DFT results

* CaZn3S4 [Amm2, no. 38]: PBEsol+D3 conduction-band effective mass 0.19 mₑ
* Cd2MnTe3 [Cm, no. 8], +3% uniaxial strain along [010], other dimensions held: DFT-PBEsol conduction-band effective mass 0.12 mₑ
* SrTiO3 [Amm2]: GLLB-SC conduction-band effective mass 0.79 mₑ; vs lab value: SrTiO3 (Pm-3m): electron mass 1.3 m_e (density-of-states, degenerate n-type, Schottky barrier tunnelling)
* Rb2KAsF6 [Fm-3m, no. 225], +2.25% shear strain between [001] and [110]: DFT-PBEsol (remark: doubtful: the k-points may have missed a band edge, or a crossing of bands) conduction-band effective mass 1.28 mₑ
* Ga5InN6 [P3m1]: r2SCAN+rVV10 conduction-band effective mass 0.16 mₑ
* LaTeCl [P4/nmm, no. 129], -2.4% uniaxial strain along [110]: DFT-r2SCAN conduction-band effective mass 0.43 mₑ
* ScCu2InO4 [C2/m], +3% biaxial strain in the (010) plane, other dimensions held: DFT-PBEsol conduction-band effective mass 0.48 mₑ
* NaZnVO4 [Cmcm, no. 63]: rev-vdW-DF2 (remark: doubtful) conduction-band effective mass 3.46 mₑ
* α-iron(III) oxide: DFT-PBE (remark: doubtful: the gap is so narrow that the bands may be inverted) conduction-band effective mass 2.74 mₑ
* BiVC2 [P6_3mc, no. 186]: r2SCAN+rVV10 (remark: doubtful: the gap is so narrow that the bands may be inverted) conduction-band effective mass 0.77 mₑ
* W4Se7S [Cm], -1% biaxial strain in the (001) plane: DFT-PBE (remark: doubtful) conduction-band effective mass 0.44 mₑ
* BaSr2Sn3O9 [P4/mmm, no. 123]: DFT-r2SCAN conduction-band effective mass 0.22 mₑ